First-principles data

| formula | space group | functional | formation energy [eV per atom] |
|---|---|---|---|
| BeSiO3 | Ama2 | r2SCAN0 | -2.96 |
| CrNbVO6 | Cm | r²SCAN | -2.67 |
| ordered ZrI1.25Br0.75 | Cm | HSEsol | -1.24 |
| NaMg3AlS5 | P1 | r2SCAN+rVV10 | -1.51 |
| EuVN2 | R-3m | PBE | -0.95 |
| Na3FeO4 | P21 | PBE | -1.44 |
| KSnCl3 | Pnma | r2SCAN+rVV10 | -1.67 |
| Na2HfO3 | C2/m | HSE06 | -2.68 |